First-principles data

GdOBr (P4/nmm, No. 129) by r2SCAN+rVV10 -> electron eff. mass (ab plane) 2.5 mₑ
LiCrV(PO₄)₂F₂ (P1, No. 1) by r2SCAN+U -> electron effective mass in a direction tilted 4 degrees from the a axis 2.0 mₑ, electron effective mass along a direction 16° from [01−1] 27 mₑ
FrSiH₃ (Pnma, No. 62) by r2SCAN -> electron effective mass along [001] 0.63 mₑ, b-axis electron effective mass 0.64 mₑ, electron effective mass along a 0.68 mₑ
Cu₂PuBr₈ (C2/m, No. 12) by r2SCAN+rVV10 -> effective mass of conduction electrons along a direction inclined 15° to the reciprocal lattice vector a* 4.0 mₑ, electron mass 15° off the c-axis 8.7 mₑ
KCd2Cl5 (Cmcm) by r2SCAN+rVV10 -> electron effective mass along a 0.42 mₑ, electron effective mass along [001] 0.43 mₑ, b-axis electron effective mass 0.59 mₑ
CoH₄C₆O₃ (P-1, No. 2) by r2SCAN+rVV10 -> electron effective mass in a direction tilted 2 degrees from the a axis 5.2 mₑ, effective electron mass at 2° to the b* axis 12 mₑ
SrBiO2(NO3) (Cm) by r2SCAN -> b-axis electron effective mass 2.3 mₑ, electron m* at 8° relative to the a–b plane normal 3.2 mₑ, electron effective mass in a direction tilted 8 degrees from the a axis 14 mₑ
Sr2PbZrO6 (P21/c) by r2SCAN -> electron m* at 8° relative to the a–b plane normal 0.45 mₑ, b-axis electron effective mass 0.50 mₑ, electron effective mass in a direction tilted 8 degrees from the a axis 0.56 mₑ
C₁₄H₁₁N₃O₂ (P-1, No. 2) by r2SCAN+rVV10 -> electron effective mass along a 4.0 mₑ
In(SH)Se (Cmc2₁, No. 36) by r2SCAN+rVV10 -> electron effective mass along a 0.30 mₑ, b-axis electron effective mass 0.39 mₑ, electron effective mass along [001] 0.43 mₑ
Ba₂GaSbS₅ (Pnma, No. 62) by r2SCAN+rVV10 -> b-axis electron effective mass 0.39 mₑ, electron effective mass along [001] 0.71 mₑ, electron effective mass along a 1.0 mₑ
RbAgThS3 (Cmcm) by r2SCAN+rVV10 -> electron effective mass along a 0.88 mₑ, b-axis electron effective mass 1.5 mₑ, electron effective mass along [001] 3.4 mₑ